Simulation summary

Q: What does ωB97X-D3(BJ) give for the reactant complex of the gas-phase ligand exchange InF3 + GeH4 → InHF2 + GeH3F (singlet)?
A: The distance between the In and F atoms whose bond is broken in the reaction is 1.94 Å, the Mayer bond order of the In–F bond broken in the reaction is 0.81, the distance between the Ge and H atoms whose bond is broken in the reaction is 1.59 Å, the Mayer bond order of the Ge–H bond broken in the reaction is 0.73, the In-H internuclear distance for the bond formed in going from reactants to products is 2.07 Å and the Mayer bond order (MBO) of the In–H bond created during the reaction is 0.21.

Task: estimate the ωB97X-D3(BJ) result for the reactant complex of the gas-phase protolysis InFI2 + HI → InI3 + HF (singlet).
Answer: distance between the In and F atoms whose bond is broken in the reaction 1.97 Å, Mayer bond order of the In–F bond broken in the reaction 0.78, distance between the H and I atoms whose bond is broken in the reaction 1.61 Å, Mayer bond order of the H–I bond broken in the reaction 0.95, In-I internuclear distance for the bond formed in going from reactants to products 2.97 Å and Mayer bond order (MBO) of the In–I bond created during the reaction 0.37